Calculated properties

| Compound | Space group | System | Method | Remark | Work function [eV] | experimental value |
|---|---|---|---|---|---|---|
| Cu3Au-type MgPt3 | - | (111) face, 9.0 Å slab | SCAN+rVV10 | - | 5.0 | - |
| TiNi2Cu | P4/mmm | (110) surface, 4.3 Å film | r2SCAN+rVV10 | - | 4.6 | - |
| TiPt2Cu | P4/mmm | (110) surface, 9.1 Å film | DFT-LDA | - | 5.1 | - |
| Y2Al3Si2 | C2/m | (100) surface, 9.9 Å film | DFT (PBEsol) | - | 3.7 | - |
| Au | - | (10-11) face, 12.1 Å slab | HSE06 hybrid DFT | doubtful: the k-mesh, or the interpolation on it, may be too coarse | 5.2 | Au (Fm-3m): work function = 5.1 eV (approximate) |
| RuInO4 | - | (001) film, ca. 8 Å thick, in the ordered crystal's own setting, outermost O sites occupied by Se | HSE06 hybrid DFT | - | 5.7 | - |
| Sr2AuIn3 | #8 | (010) face, 7.3 Å slab | HSE12 | - | 3.5 | - |
| Ti2Fe | #139 | (110) face, 6.3 Å slab | HSE12 | - | 4.2 | - |
| La4Pd2Sn5 | C2/m | (110) surface, 12.9 Å film | r2SCAN meta-GGA | - | 3.9 | - |
| PdAsO4 | #109 | (110) face, 4.6 Å slab | HSE06 hybrid DFT | - | 7.7 | - |
| Sc4Ru2PdGa | #166 | (11-20) face, 6.8 Å slab | HSE06 hybrid DFT | - | 3.9 | - |
| Mn2Au3Al | #99 | (110) face, 9.5 Å slab | HSE06 hybrid DFT | - | 4.5 | - |
| YbCu2Si2 | #139 | (100) face, 7.8 Å slab | DFT (PBEsol) | - | 4.2 | - |
| BaMgAg | #62 | (001) face, 17.9 Å slab | TM | - | 2.3 | - |
| Pd3InSn | C2/m | (100) surface, 9.7 Å film | HSE06 hybrid DFT | - | 4.3 | - |
| Sc2N | #186 | (11-20) face, 8.0 Å slab | r2SCAN+D3(BJ) | - | 3.1 | - |
| Pt4PdNi5 | #123 | (101) face, 10.6 Å slab | HSE06 hybrid DFT | doubtful: the cells may differ in a second way, such as a distortion that only some of them made, so their differences needn't come from the stated change | 4.7 | - |
| Y2Cr2CSi2 | C2/m | (100) surface, 4.3 Å film | HSE06 hybrid DFT | doubtful: the k-mesh, or the interpolation on it, may be too coarse | 3.7 | - |
| YRhPdZn | #216 | (110) face, 9.1 Å slab | HSE06 hybrid DFT | - | 3.4 | - |
| Ce2In | #194 | (11-20) face, 5.4 Å slab | r2SCAN meta-GGA | doubtful | 3.7 | - |
| Zr2NbIn | - | (110) film, roughly 12 Å in thickness, outermost In sites occupied by Al | MS-B86bl | - | 4.0 | - |
| Sc3Ga | - | (10-10) film, roughly 11 Å in thickness, outermost Sc sites occupied by Ti | HSE06 hybrid DFT | doubtful | 3.4 | - |
| MgSnP | #166 | (10-11) face, 7.6 Å slab | DFT (PBEsol) | - | 4.2 | - |
| Ge2PtSe2Te2 | - | Ge-site Bi in a sheet, 1 out of 10 | r2SCAN meta-GGA | - | 5.2 | - |